DFT results

When tetragonal Fe2Si3 (space group P-4c2, #116) is calculated with PET-OMat-S+D3(BJ) (machine-learned potential), the formation enthalpy is -0.51 eV atom⁻¹.
When Ge4SnC3 (space group P3m1) is calculated with DFT-PBE, the formation enthalpy is 0.68 eV atom⁻¹.
We ran DFT-PBEsol on Gd2Pd2Pb (space group P4/mbm) and found that its formation enthalpy is -0.84 eV atom⁻¹.
When orthorhombic ZrSbS2 (space group Pmm2, #25) is calculated with DFT-PBE, the formation enthalpy is -0.75 eV atom⁻¹.
When In8Se5S3 (space group Pm) is calculated with PET-OMat-S+D3(BJ) (machine-learned potential), the formation enthalpy is -0.53 eV atom⁻¹.
We ran DFT-PBEsol on tetragonal Pt6SbP (space group I4mm, #107) (remark: doubtful: it includes the strain energy of another functional's geometry) and found that its formation enthalpy is -0.11 eV atom⁻¹.
When trigonal Hg3S2Se (space group P-3m1, #164) is calculated with WC (remark: doubtful: it includes the strain energy of another functional's geometry), the formation enthalpy is -0.09 eV atom⁻¹.
When orthorhombic NbAg (space group Cmmm, #65) is calculated with PET-OMAD-S (machine-learned potential), the formation enthalpy is 0.22 eV atom⁻¹.
When trigonal CdZnAsI (space group P3m1, #156) is calculated with PBE+D3(BJ), the formation enthalpy is -0.31 eV atom⁻¹.
When AlCu (η2, C2/m) is measured, the formation enthalpy is -39.9 kJ/mol. When hexagonal AlCu (space group P-6m2, #187) is calculated with MACE-MPA-0 (machine-learned potential), the formation enthalpy is -0.14 eV atom⁻¹.
Experimentally, HfN (Fm-3m) has a formation enthalpy of -88.24 kcal/mol, or -1.913 eV/atom (cubic). When rock-salt hafnium nitride is calculated with revTPSS, the formation enthalpy is -1.86 eV atom⁻¹.
We ran DFT-r2SCAN on Nb2Cu (space group P4/mmm) (remark: doubtful: it includes the strain energy of another functional's geometry) and found that its formation enthalpy is 0.64 eV atom⁻¹.
Measurements on YN (cubic, Fm-3m) find a formation enthalpy of -299.2 kJ/mol (298 K). We ran WC on tetragonal yttrium nitride (YN) (space group P4/nmm, #129) and found that its formation enthalpy is -1.60 eV atom⁻¹.
When VFeO3 (space group R3) is calculated with revPBE, the formation enthalpy is -1.73 eV atom⁻¹.
We ran PBE+D3(BJ) on InGa2AlS4 (space group P3m1) and found that its formation enthalpy is -0.73 eV atom⁻¹.
We ran PET-OMat-S (machine-learned potential) on trigonal MgCd2CuS4 (space group P3m1, #156) and found that its formation enthalpy is -0.66 eV atom⁻¹.